Calculated properties

Calculations on the (001) Al2Cu3Au surface in I41/amd, no. 141 (film thickness 17.2 Å) with BLYP yield a density of states within about 0.2 eV of the Fermi level of 0.290 states/eV per atom.

Calculations on the (001) Co8Mn surface in I4/mmm, no. 139 (film thickness 3.5 Å) with hybrid DFT (HSE06) (remark: doubtful: the cells may be in different spin or electronic states, so their differences needn't come from the stated change) yield a work function of 4.02 eV.